{"formula": "Mg₂SnBi", "sg": "P4/mmm, No. 123", "xc": "r²SCAN+rVV10", "principal EFG component Vzz at the Mg site [×10²¹ V/m²]": 0.20, "(Vxx − Vyy)/Vzz at the Mg site": 0.33, "modulus of the magnesium nuclear quadrupole coupling e²Qq/h [MHz]": 0.941, "position of the highest-frequency peak in the magnesium NQR spectrum [MHz]": 0.276, "principal EFG component Vzz at the Sn site [×10²¹ V/m²]": -9.10, "(Vxx − Vyy)/Vzz at the Sn site": 0.00}